1. monoclinic O2Zr, substitutional Sc impurity at the Zr site complexed with a substitutional Sc impurity at the Zr site, charge -1, spin 1/2, about C1 symmetry, nucleus: Zr with 7 O at 2.05 to 2.24 Å, 2.24 Å from the atom with the most spin: DD-PBE0 on HSE06 geometries (remark: this charge is never the stable one; the isotropic part lacks core polarization) axial ⁹¹Zr hyperfine coupling b (A∥ = a + 2b) 0.50 MHz